First-principles data

1. monoclinic Pt2BiSbAs2 (P21): r2SCAN mean distance from Sb to its 4 nearest neighbours 2.669 Å, mean distance from Bi to its 4 nearest neighbours 2.734 Å
2. Hf3ZrPd4Ge4 (Pm): r2SCAN energy of formation -0.89 eV per atom
3. monoclinic Ni4ZnAl (C2/m): GAM density of states within about 0.2 eV of the Fermi level 0.745 states/eV per atom
4. cubic YGa3 (Pm-3m), (111) facet, slab thickness = 9.7 Å: LDA work function 3.88 eV
5. rhombohedral Pt2Ag3 (R-3m): r2SCAN energy of formation -0.07 eV per atom
6. Ga4SnSb2Te (I-42m): HSE06 computed widest gap near the Fermi level 0.666 eV, computed gap between filled and empty levels 0.666 eV
7. trigonal SnGeTe3 (P-31m): BEEF-vdW energy of formation -0.14 eV per atom
8. trigonal WTi5C4Si2 (P3m1), Bi(Si) (next to 6 Ti), 1 out of 8: r2SCAN substitution energy 1.35 eV
9. trigonal TaPtSSe3 (P3m1), neutral V(Se) (site 3 of 3), supercell size: 24 atoms: rev-vdW-DF2 density of states within about 0.4 eV of the Fermi level 0.413 states/eV per atom
10. LiAgSO4 (I-4), (100) surface, 12.7 Å film: MACE-MPA-0 (machine-learned potential) surface energy 0.29 J/m²
11. Na5InO4 (Pmmn), (010) surface, 7.6 Å film: LDA ionization potential 3.91 eV
12. rhombohedral FeCu2Al4 (R-3m), (0001) facet, slab thickness = 13.2 Å: SevenNet-0 (machine-learned potential) surface energy 0.99 J/m²
13. trigonal TaTi5C4Si2 (P-3m1), vanadium atom occupying a Ti lattice site (site 1 of 3), 1 out of 20: HSE06 (remark: doubtful: it includes the strain energy of another functional's geometry) substitution energy 0.67 eV
14. FeCo3Pd2 (P3m1), (11-20) surface, 7.8 Å film: r2SCAN work function 4.41 eV
15. orthorhombic Ta2MoN3 (Pmc21), (110) facet, slab thickness = 8.2 Å: r2SCAN+SOC work function 3.82 eV
16. sulvanite-type copper vanadium telluride: DD-r2SCANH computed widest gap near the Fermi level 1.216 eV, computed gap between filled and empty levels 1.216 eV